Computed values

Q: What does HSE06 give for the C–vacancy complex (CB–VB) in BN in F4̄3m, cubic (charge +1, spin 3/2, about Cs symmetry, nucleus: B with 4 N at 1.53 to 1.58 Å, 1.53 Å from the atom with the most spin, mean of 4 alike) (remark: in a test radical the isotropic part was over 25% off the all-electron value)?
A: The principal ¹¹B hyperfine coupling constant of smallest magnitude is -4.23 MHz, the ¹¹B principal hyperfine component A2 (intermediate in magnitude) is -7.09 MHz, the ¹¹B principal hyperfine component Azz (largest in magnitude) is -7.79 MHz and the core-polarization contribution to the ¹¹B isotropic hyperfine coupling constant is 0.57 MHz.